| Compound | Space group | Functional | Optical anisotropy Δn | Refractive index |
|---|---|---|---|---|
| Na3LiBe2F8 | No. 14 | r2SCAN, of the electrons alone, at long wavelengths | 0.002 | 1.350 |
| YMg5Al9C10 | P1 | r2SCANh, of the electrons alone, at long wavelengths | 0.238 | 2.759 |